Computed values

Crystal; Space group; Case; Theory; Remark; Result
tetragonal intermetallic TiTa₃Mo₄; P4/mmm, #123; neutral Ta vacancy (site 2 of 3), pure-element reservoirs, 32-atom supercell; r2SCAN; -; energy of formation 4.4 eV
MoNi8; I4/mmm; neutral Ni vacancy (next to 2 Mo and 10 Ni), 27-atom cell, Mo-rich; r2SCAN+rVV10; doubtful: it includes the strain energy of another functional's geometry; energy of formation 1.7 eV
TiCo4Cu; F-43m; neutral Cu vacancy, 24-atom cell; PBEsol; -; "electronic density of states near the Fermi level (within about 0.4 eV) 1.253 states/eV per atom; spin polarization P close to the Fermi level -50.05 %; total spin magnetic moment of the cell 16.05 μB; largest atomic spin magnetic moment 1.182 μB"
trigonal InGeTe₃; P3̄1m, #162; -; r2SCAN; -; calculated band gap Eg 0.8 eV